| compound | theory | remark | result |
|---|---|---|---|
| HfSi(210) [Pnma]/SiO2(10-10) [P3221] | r²SCAN+rVV10 with HSE06 band edges | this method failed a lab check: a barrier's change between two metals on one substrate | n-type barrier height 2.82 eV; p-type barrier height 5.04 eV |
| Bi2O3(−101) with an Ir(111) overlayer | r²SCAN+rVV10 with HSE06 band edges | - | n-type barrier height 1.93 eV |
| 1L WSi2N4/Bi(01-12) | r²SCAN+rVV10 with HSE06 band edges | this method failed a lab check: a barrier's change between two contacts, against spectra | n-type barrier height 1.03 eV; p-type barrier height 1.67 eV |
| Fm-3m TiN(100) on R-3m KLaS2(10-14) | r²SCAN+rVV10 with HSE06 band edges | this method failed a lab check: a barrier's change between two metals on one substrate | n-type barrier height 0.525 eV; p-type barrier height 2.92 eV |